crystal, space group, functional, theoretical smallest direct gap [eV]
Y2MgSe4, Fd-3m, HSE06, 2.214